Simulation summary

r2SCAN+rVV10 run on α-cristobalite SiO₂(101) slab with single (Q3) silanols at a coverage of 4.9 nm⁻², Al atom (in C2H6AlO; bonded to O and C, and to 2 O of the surface) of the adsorbed product of the step O-AlMe2* + N2O → O-AlMe(OMe)* + N2 (earlier: AlMe3 monomer binds at O-H and loses Me as CH4), adsorbed at a surface density of 0.61 × 10¹⁴ per cm² (remark: the product may have lower forms) finished: r(Al-O) = 1.74 angstrom, r(Al-C) = 1.94 angstrom, closest Al–O contact distance to the surface = 1.73 angstrom, longest adsorbate–surface Al–O bond = 1.98 angstrom, z coordinate relative to the highest non-hydrogen atom of the slab without adsorbate = 0.9 angstrom